Compound & Symmetry & Method & Remark & E_mix (ref. Zn4SSe2Te and Cd4SSe2Te, both I-4) [meV atom⁻¹] \\
\hline
Zn3CdSSe2Te & P1 & TPSSh & doubtful: it includes the strain energy of another functional's geometry & 6.560 \\
Zn2Cd2SSe2Te & P1, #1 & HSE06 & doubtful: it includes the strain energy of another functional's geometry & 4.341 \\